First-principles data

[DFT (PBE)] MnSe in R-3m, neutral Mn-on-Se antisite, 28-atom cell, Se-rich (remark: doubtful): ΔEf = 3.85 eV